C6H8B2O4 (P-1, no. 2) by r2SCAN+D3(BJ) => me* 1.33 m₀